According to DFT (PBEsol), the V2MoB4(100) surface (space group Immm) (4.5 Å film) has a N(E) within ~0.2 eV of EF of 0.348 states/eV per atom.
At the DFT-LDA level, Sc5SbSe4 (space group Immm) shows a N(E) within ~0.2 eV of EF of 0.576 states/eV per atom.